Computed values

[r²SCAN+D3(BJ)] Nb3WSe7Te (space group P3m1), (0001) biaxial strain, ε = +0.75%: E_strained − E_unstrained = 1.317 meV/atom, average of the two in-plane principal stresses (tension taken as positive) = 1.435 GPa